Computed values

formula  case  method  remark  surface-normal component of the infrared intensity per cell [km/mol]
α-cristobalite SiO2(101) with 4.9 single silanols per nm²  band of the antisymmetric Si-C stretch of CH3 bonded to Si (mixed with the motion of the slab's own bonds; rock of CH3 bonded to Si; 2 modes per cell) at the reacting site before the step O-SiMe3* + AlMe3 → O-AlMe2* + SiMe4 (earlier: SiMe3(NMe2) binds at O-H and loses NMe2 as HNMe2), 1.6 nm² cell  DFT-PBEsol  not checked against measurements; less sure, as it couples to atoms that were held  0.1